Simulation summary

At the vdW-DF2 level, O6PbSrZr2 (I-42m, #121) shows a hole mass (harmonic mean over directions) of 1.892 m_e.
According to mBJ, Ba2O6SnZr (Fm-3m, #225) (same cell size and shape as Ba2TiSnO6) (remark: doubtful) has a hole mass (harmonic mean over directions) of 1.295 m_e.
According to DFT-PBEsol, Ba2HfO6Zr (Fm-3m, #225) (+1% equibiaxial strain in (001), other strain components zero) (remark: doubtful) has a hole mass (harmonic mean over directions) of 1.173 m_e.
According to DFT-PBE, CdHg2S5Zn2 (Imm2, #44) has a hole mass (harmonic mean over directions) of 0.220 m_e.
At the DFT-PBEsol level, NiZnTi2O6 (R3) (-2% uniaxial strain along [1-100]) (remark: doubtful) shows a hole mass (harmonic mean over directions) of 2.237 m_e.
At the DFT-PBEsol level, Ca3N4SrZn2 (Amm2, #38) (-0.75% (001) biaxial strain) (remark: doubtful) shows a hole mass (harmonic mean over directions) of 0.771 m_e.
At the DFT-PBEsol level, LuBiGa2O6 (P-3m1) shows a hole mass (harmonic mean over directions) of 1.469 m_e.
According to DFT-PBEsol, Ca2YTaF12 (C222) (remark: doubtful) has a hole mass (harmonic mean over directions) of 4.814 m_e.
At the DFT-PBEsol level, BrKO3 (R3m, #160) (shear strain of +1.5% between the [0001] and [11-20] directions) shows a hole mass (harmonic mean over directions) of 1.356 m_e, an energy relative to the unstrained cell of 0.242 meV/atom and a shear stress of 0.244 GPa.
According to TPSS, KMgYN2 (P-4m2) has a hole mass (harmonic mean over directions) of 2.411 m_e, a shear modulus (Hill average) of 16.86 GPa, a Young's modulus (Hill average) of 44.14 GPa, an elastic constant C11 of 97.95 GPa and an elastic constant C12 of 57.66 GPa.
According to revPBE, Sc2In2AlN5 (R3m) has a hole mass (harmonic mean over directions) of 0.580 m_e.
According to PBE+U, a nanosheet of CdCl4Mn (remark: doubtful) has a hole mass (harmonic mean over directions) of 1.108 m_e.
According to DFT-PBEsol, Se3TeZn4 (P3m1, #156) has a hole mass (harmonic mean over directions) of 0.243 m_e, a shear modulus (Hill average) of 26.58 GPa, a Young's modulus (Hill average) of 69.49 GPa, an elastic constant C11 of 97.46 GPa and an elastic constant C12 of 44.79 GPa.
At the MS2 level, Ge11Si (Cm) (remark: doubtful: the gap is so narrow that the bands may be inverted) shows a hole mass (harmonic mean over directions) of 0.044 m_e.
At the DFT-PBE level, YSi2NbO8 (I-4) (+1.5% biaxial strain in the (100) plane) shows a hole mass (harmonic mean over directions) of 1.463 m_e.
According to GFN1-xTB (tight binding), CSi9 (I-4) has a hole mass (harmonic mean over directions) of 0.529 m_e, a shear modulus (Hill average) of 54.56 GPa, a Young's modulus (Hill average) of 139.4 GPa, an elastic constant C11 of 165.4 GPa and an elastic constant C12 of 66.96 GPa.
According to DFT (LDA), paraelectric ISSb (remark: doubtful) has a hole mass (harmonic mean over directions) of 0.635 m_e.
At the rVV10 level, Ge2SSe3Sn2 (Pm, #6) (-1.5% (001) biaxial strain) shows a hole mass (harmonic mean over directions) of 0.543 m_e, an energy relative to the unstrained cell of 3.081 meV/atom and a mean in-plane stress, positive in tension of -1.297 GPa.
According to DFT-PBE, alpha-Ga4GeO8 has a hole mass (harmonic mean over directions) of 3.181 m_e.
According to PBE+D3(BJ), Cl4CsK3 (R-3m, #166) (uniaxially strained by -2.4% along [11-20], zero transverse strain) has a hole mass (harmonic mean over directions) of 1.800 m_e.
At the r2SCAN+rVV10 level, F8Na3Pa (I4/mmm, #139) (uniaxially strained by +1.2% along [001]) (remark: doubtful) shows a hole mass (harmonic mean over directions) of 2.830 m_e.
According to WC, thortveitite-type Mg2As2O7 (C2/m) (+2% uniaxial strain along [100], other dimensions held) (remark: doubtful) has a hole mass (harmonic mean over directions) of 2.529 m_e.
According to PW91, H4KN2Na (Pm, #6) (at 4.5 gigapascals) (remark: doubtful) has a hole mass (harmonic mean over directions) of 1.098 m_e.
At the rSCAN level, GeSiO4 (C2) (-1% uniaxial strain along [001]) (remark: doubtful) shows a hole mass (harmonic mean over directions) of 4.149 m_e.